With HSE06-D3(BJ)//r²SCAN+rVV10, we obtain for the etch step (*O)3Si(CH3) + H2O(g) → (*O)2Si(CH3)(OH) + *OH (H2O breaking the Si-O back bond) on α-cristobalite SiO2(101) with 4.9 single silanols per nm² (1.63 nm² cell) (remark: not checked against measurements) an adsorption energy before reaction (negative if bound) of -0.71 eV. Calculations on an O atom (bonded to 3 Ga; 3.39 Å from the defect) at an O vacancy holding two H (charge 0; as two H on metals; the missing O was bonded to 3 Ga; nearest metals Ga at 1.9 Å, Ga at 2.1 Å, Ga at 2.6 Å, Ga at 3.0 Å and Ga at 3.4 Å) in amorphous oxide of Ga and Zn in the atomic ratio 5:1 with r2SCAN (remark: not checked against measurements; a learned potential made the glass; with the core hole its sign may differ) yield an initial-state O 1s binding-energy shift (relative to its element's mean in the defect-free film) of -0.12 eV and an initial-state O 1s binding-energy shift (relative to the same atom without the defect) of -0.22 eV. With PBEsol on HSE06 geometries, we obtain for Li on Al's site next to interstitial H in wurtzite AlN in P63mc (charge +1, spin 1, about Cs symmetry, nucleus: N with 3 Al at 1.90 to 1.94 Å and 1 Li at 2.03 Å, with the most spin, mean of 2 alike) (remark: the ground state is unsure) an isotropic ¹⁴N hyperfine coupling a of 6.07 MHz, an axial ¹⁴N hyperfine coupling b (A∥ = a + 2b) of 12.8 MHz, a quadrupole coupling eQVzz/h of ¹⁴N of 3.93 MHz and a net spin on the atom (in its Voronoi cell) of 0.564 electrons. Calculations on the C<sub>i</sub> defect in cubic Al1 Mo3 in Pm-3n (energetically preferred site, surrounded by 4 Mo and 2 Al, C chemical potential from diamond) with PBEsol on rescaled r²SCAN geometries (remark: not checked against measurements) yield a solution energy (without zero-point energy) of 2.55 eV. Calculations on initially bare rutile GeO2(110), after replacing 0.9 O per nm² by 2 Br each (1.07 nm² cell) with r²SCAN+rVV10 (remark: sensitive to the slab's thickness) yield a highest occupied level of the slab's upper half (relative to vacuum) of -7.43 eV and a lowest unoccupied level of the slab's upper half (relative to vacuum) of -5.84 eV. Calculations on F on O's site next to Ge on Al's site in α-Al2O3 in R-3c (charge +1, spin 1/2, about C1 symmetry, nucleus: O with 3 Al at 1.86 to 1.96 Å and 1 Ge at 1.91 Å, 1.91 Å from the atom with the most spin) with DD-PBE0 on HSE06 geometries (remark: this charge is never the stable one) yield an isotropic ¹⁷O hyperfine coupling a of -108 MHz, an axial ¹⁷O hyperfine coupling b (A∥ = a + 2b) of -20.0 MHz and a net spin on the atom (in its Voronoi cell) of 0.117 electrons. With rev-vdW-DF2//r²SCAN+rVV10, we obtain for SiHMe3 adsorbed on Si0.5Ge0.5(100), with OH on each dimer's Si and H on its Ge, on alternate sides of the row (coverage 0.82 per nm², intact) (remark: not checked against measurements; one random arrangement of the alloy; at best metastable, as a reacted form is lower in r2SCAN+rVV10) an adsorption energy (negative if bound) of -0.36 eV. With r2SCAN, we obtain for a Zn atom (bonded to 4 O; 3.79 Å from the defect) at an O vacancy (charge 0; the missing O was bonded to 2 In and 2 Ga; nearest metals Ga at 1.7 Å, In at 1.9 Å, Ga at 2.6 Å, In at 2.7 Å and Ga at 3.6 Å) in In-Ga-Zn oxide (amorphous, 2:3:1 metal atomic ratio) (remark: not checked against measurements; a learned potential made the glass; with the core hole its sign may differ) an initial-state Zn 1s binding-energy shift (relative to its element's mean in the defect-free film) of -0.24 eV and an initial-state Zn 1s binding-energy shift (relative to the same atom without the defect) of 0.04 eV. Calculations on gaseous Hf(OMe)4(SMe2) (name: (dimethyl sulfide)tetramethoxohafnium) with G0W0@ωB97X-D3(BJ)//ωB97X-D3(BJ) (remark: not checked against measurements) yield a binding energy of occupied level 1 (counted from the highest, with levels of like energy grouped) of 9.2 eV, a binding energy of occupied level 2 (counted from the highest, with levels of like energy grouped) of 9.7 eV, a binding energy of occupied level 3 (counted from the highest, with levels of like energy grouped) of 9.8 eV, a binding energy of occupied level 4 (counted from the highest, with levels of like energy grouped) of 10.1 eV, a binding energy of occupied level 5 (counted from the highest, with levels of like energy grouped) of 10.4 eV and a binding energy of occupied level 6 (counted from the highest, with levels of like energy grouped) of 10.7 eV. Calculations on an O atom (bonded to 3 Ga; 2.11 Å from the defect) at an O vacancy holding two H (charge +2; as one H on metal and a hydroxyl; the missing O was bonded to 2 Ga and 1 Zn; nearest metals Ga at 1.8 Å, Ga at 1.9 Å, Zn at 2.6 Å, Ga at 2.9 Å and Ga at 3.7 Å) in In-Ga-Zn oxide (amorphous, 1:4:1 metal atomic ratio) with HSE06 on r²SCAN geometries (remark: such values missed their lab check; a learned potential made the glass) yield a quadrupole coupling C_Q of ¹⁷O of 5.45 MHz. With LDA + Kubo-Greenwood on PBEsol geometries, we obtain for randomly placed interstitial N atoms in CoSi in P213 (12.0 per 100 lattice sites, begun with parallel moments, atoms at rest, averaged over directions) (remark: not checked against measurements; unreliable and perhaps mostly an artifact, as the method gives even the perfect crystal a sizable resistivity; the host has few or slow carriers, so it may be off severalfold; not fully relaxed) a residual resistivity of one spin channel alone (spin parallel to the starting moments) of 680 μΩ cm and a residual resistivity of one spin channel alone (spin antiparallel to the starting moments) of 670 μΩ cm. Calculations on an O atom (bonded to 1 In and 3 Zn; 3.29 Å from the defect) at interstitial H (charge -1; as a hydroxyl; nearest metals In at 2.6 Å, In at 2.6 Å, In at 2.6 Å, Ga at 2.7 Å and Zn at 2.9 Å) in amorphous In-Ga-Zn oxide (In:Ga:Zn = 5:1:6) with r2SCAN (remark: such values missed their lab check; a learned potential made the glass; it may ionize in a larger cell; metals trap two of the electrons, and in HSE06 such forms are almost never as stable as charge +1; includes a lasting rearrangement of the glass) yield a quadrupole coupling C_Q of ¹⁷O of 2.17 MHz and a field-gradient asymmetry η of 0.49.